Calculated properties

We ran r2SCAN+rVV10 on Hf3Sn in P4_2/n, No. 86 and found that its total magnetic moment per atom is 0.0 μB/atom. When interstitial H in Cu2HgSnS4 in I-42m is calculated with a hydrogen-like model (on r2SCAN's band mass) (remark: a hydrogen-like estimate), the depth of the donor charge transition level from the CBM is 0.00 eV and the ionization energy of the deepest defect level, measured from the nearer band edge is 0.00 eV. We ran r2SCAN meta-GGA on SnS2(111) surface in Fd-3m, No. 227 and found that its surface energy σ is 0.4 J/m2. When K4As2Se5 in P21/c is calculated with r2SCAN meta-GGA, the modulus of rigidity is 9 GPa and the E is 23 GPa.